First-principles data

Calculations on Mg7Pd2Ga2 in C2/m with r2SCAN yield a volume of 18.3 Å3/atom. Calculations on SmCu4P2 in P42/mnm with r2SCAN yield a formation enthalpy of -0.60 eV per atom. Calculations on Sr4Ru3O12 in Pmn21 with r2SCAN yield a formation enthalpy of -2.05 eV per atom. Calculations on nitrosyl bromide in P21/c with optB86b-vdW yield a net magnetic moment μ of 0.00 μ_B/atom. Calculations on orthorhombic silver indium sulfide with AMSET without the carriers' screening of phonons (r2SCAN's bands fitted to HSE06's, with spin-orbit coupling) yield a μ_h (AMSET, 600 K) of 5 cm²/(V s), a (S²σ)_max for hole doping (AMSET, T = 600 K) of 7.4 μW/(cm K²), a S (AMSET, p = 10¹⁹ cm⁻³, T = 600 K) of 468 μV K⁻¹, a dimensionless figure of merit at 600 K, optimized over hole concentration, for an assumed phonon thermal conductivity of 0.36, a hole drift mobility along the second-best axis at T = 600 K from AMSET of 5 cm²/(V s) and a polar optical phonon scattering rate of holes in the pure crystal at 600 K of 210.1 per ps. With r2SCANh, we obtain for PbAl2O5 in Cmcm a high-frequency dielectric constant ε_∞ of 3.78, a min ω_opt(Γ) of -93 1/cm and a max. Gamma-point phonon frequency (incl. LO/TO splitting) of 863 1/cm. With phonons alone in r2SCAN, at 300 K, we obtain for CaAg10Al2 in Fmmm an electron λ_mfp(300 K) of 14.8 nm and a ρ_ph(300 K) from r2SCAN with any SOC correction of 10.61 uOhm cm. With r2SCAN+rVV10, we obtain for CuGaGeTe4 in I-4 a G of 24 GPa and an elastic modulus of 60 GPa. With Meep, on r2SCAN, we obtain for Zr2ZnN in Cmcm a wire grid polariser extinction ratio (ER) at 365 nm of 23.9 dB and a transmittance of the wire-grid polarizer at 365 nm of 65 %. With r2SCAN, we obtain for Al6Ge5 in R-3c a volume of 20.1 Å3/atom. Calculations on ScAsO3 in Pnma with a symmetry test for piezoelectricity yield a highest thin-film figure of merit for energy harvesting (e31,f²/ε) of 0.0 GPa, a d_h of 0.0 pC/N, a highest piezoelectric charge constant in shear of 0.0 pC/N and a k²_max (thickness-shear mode) of 0.0 %. With r2SCAN, we obtain for Cu3Pt3S8 in R-3m a volume of 18.1 Å3/atom. Calculations on silicon monotelluride in Cmc21 with r2SCAN+rVV10 yield a volume of 28.7 Å3/atom. Calculations on BaPtGa in P213 with r2SCAN yield a net magnetic moment μ of 0.00 μ_B/atom. With r2SCAN, we obtain for HfGeH in Cmcm a formation enthalpy of -0.30 eV per atom. Calculations on tin sesquioxide in P21/c with HSE06 yield a theoretical bandgap of 2.59 eV. With r2SCAN+rVV10 with the gap of HSE06, with independent particles, we obtain for ordered AlTe0.75S0.25 in P63mc a largest principal refractive index at 1550 nm of 2.77. With r2SCAN, we obtain for IrGeAs in P21/c an incompressibility of 167 GPa. Calculations on Ca2ZrTiGe2O10 in P-1 with HSE06 yield a formation enthalpy of -2.78 eV per atom. Calculations on RhCu7 in Fm-3m with r2SCAN yield an incompressibility of 176 GPa. With r2SCAN+DMFT at 600 K with a fixed double counting, paramagnetic, with an assumed rate for phonons, we obtain for Mn2Ga5 in P4/mbm an electrical resistivity at 600 K from dynamical mean-field theory of 159 uOhm cm and a S (DMFT, 600 K) of -3 μV K⁻¹. Calculations on CuPt2S4 in P2/m with r2SCAN (remark: without LO-TO splitting) yield a highest-frequency Γ mode without LO–TO splitting of 397 1/cm. Calculations on KNi2Ga9 in P-62m (spin-orbit: if heavy) with r2SCAN yield a logarithmic average phonon frequency ω_log in r2SCAN, including any spin-orbit correction of 12.8 meV, a clean-limit London penetration depth (r2SCAN, with any spin-orbit correction) of 59 nm, a ξ_0 (clean limit, r2SCAN + any SOC correction) of 453 nm, a superconducting gap variation across the Fermi surface (r2SCAN, SOC-corrected where applicable) of 49 % and a λ⟨ω²⟩ of 125 meV². Calculations on Ba2CuIrO6 in I4/m (gap: own, wavelength: 248, period: 100, width: 30, height: 150) with Meep, on r2SCAN yield a polarization extinction ratio (PER) of the wire grid at 248 nm of 17.7 dB and a wire grid polarizer transmission (248 nm) of 51 %. Calculations on Y2GaTe in Cmcm with HSE06 yield a volumetric mass density of 5.90 g/cm^3 and an energy above the lowest-energy combination of other phases of -4 meV per atom. With r2SCAN, we obtain for HfZrO (100) in Pmn21 a work function of 3.25 eV. Calculations on Dy(OH)2Br in P21/m with r2SCANh yield a static k value of 9.7. With a learned potential, quasi-harmonic to first order, on a structure that the potential relaxed and DFT didn't, we obtain for YHfZr2N4 in R3m an α_c (300 K, MLIP) of 6.5 ppm/°C. With Meep, on r2SCAN, we obtain for ordered PrTe0.75Se0.25 in Pm-3m a polarization extinction ratio (PER) of the wire grid at 365 nm of 8.1 dB and a wire grid polarizer transmission (365 nm) of 80 %. With HSE06+D3, we obtain for ilmenite-type potassium metaantimonate a theoretical bandgap of 4.91 eV. Calculations on Mg3Pd4Bi in R-3m with PBEsol yield a formation enthalpy of -0.59 eV per atom. Calculations on Sc2SiTe in I41/amd (temperature: 300, mass of: Te, mass: 28.1) with Boltzmann equation in the hybrid HSE06, with Te's mass set to 28.1 yield an average fractional linewidth Γ/ω at T = 300 K from the HSE06 phonon BTE with a fictitious mass for one atomic species of 1.04 %, a relative coherence contribution to the lattice thermal conductivity at 300 K (BTE, HSE06, mass of one element modified) of 1.96 %, a four-phonon scattering fraction for heat-carrying phonons at 300 K (BTE, HSE06, one element's mass changed) of 10.9 % and a median mean free path for heat conduction at 300 K from the phonon Boltzmann equation with HSE06 and a modified mass for one element of 26.6 nm.